a stack of amorphous HfO2 between Ti3AlC(001) electrodes, interface 1 | DFT (r2SCAN) (remark: one small model of the interface) | areal number density of Ti-O interface bonds (electrode to oxide): 6.5 per nm² | ⟨d(Ti-O)⟩ for bonds from the electrode to the oxide: 2.14 Å